Computed values

TiIrCuIn in F-43m (-0.8% biaxial strain in the (111) plane) was studied in r2SCAN, where its electronic density of states near the Fermi level (within about 0.2 eV) equals 0.785 states/eV per atom, its ⟨v_F⟩ equals 3.125 10⁵ m/s, its E(ε) − E(0) equals 1.736 meV/atom and its average in-plane stress (tensile positive) equals -2.104 GPa.
Within HSE06, CrNb3C2N2 in P3m1 is found to have a volume per atom of 10.2 Å³/atom.
Within HSE06, YGeTaO6 in P312 (-3% biaxial strain in the (0001) plane) (remark: doubtful) is found to have an effective mass of electrons of 0.76 m_e.
Within r2SCAN, MnCr2 in C2/m ((010) plane strained biaxially by +1.5%) is found to have a volume per atom of 11.2 Å³/atom.
Within PET-OMat-S (machine-learned potential), SrMg2InGe in I4mm is found to have a modulus of rigidity (Hill average) of 26.12 GPa, a Young's modulus E in the Hill approximation of 63.89 GPa, an elastic stiffness coefficient c11 of 67.78 GPa, an elastic stiffness coefficient c12 of 20.91 GPa, an elastic stiffness coefficient c13 of 23.76 GPa and an elastic stiffness coefficient c33 of 74.29 GPa.
Within r2SCAN, TiAgCu3Te4 in I222 ((001) plane strained biaxially by -1.6%) (remark: doubtful) is found to have a hole effective mass (harmonic mean over directions) of 0.890 m_e.
Within MACE-MPA-0 (machine-learned potential), HgAg2SiSeTe3 in Cm (67% unlike-species pairs, Cm ordering) is found to have a volume per atom of 31.3 Å³/atom.
Ga4AlBAs6 in P3m1 (+1% biaxial strain in the (11-20) plane) was studied in HSE06, where its volume per atom equals 21.6 Å³/atom.